Simulation summary

Ca3YHf2As6 in C2/m by r2SCAN meta-GGA -> number of 4d electrons per yttrium atom in filled states 2.0, number of 5d electrons per hafnium atom in filled states 2.7, number of 4s electrons per arsenic atom in filled states 1.6, band center ε_4s − EF of occupied As states -10.00 eV, number of 4p electrons per arsenic atom in filled states 4.2, band center ε_4p − EF of occupied As states -1.87 eV